Simulation summary

Li4O8Pt3 (R-3m); r2SCAN; Bader charge of O -1.04 e